Calculated properties

| Formula | System | Theory | Remark | Initial-state contribution to the Zn 1s binding energy shift from the average over Zn atoms in the defect-free film [eV] | Change in the atom's initial-state Zn 1s binding energy on introducing the defect [eV] |
|---|---|---|---|---|---|
| amorphous InGaZnO4 with a low mass density of 5.53 g cm⁻³ | Zn atom (neighbours O at 1.97, 1.98, 2.16 and 2.33 Å; H at 1.68 Å; nearest metal Zn at 2.85 Å; 1.68 Å from the defect) at interstitial H (charge -1; as H on metal; nearest metals Zn at 1.7 Å, Zn at 1.9 Å, Zn at 2.1 Å, Ga at 2.7 Å and Zn at 2.7 Å) | r²SCAN | not checked against measurements; a learned potential made the glass; usually not the lowest form at this charge; without the cell's charged background, about 0.2 eV higher per unit of positive charge; with the core hole its sign may differ | 0.03 | -0.38 |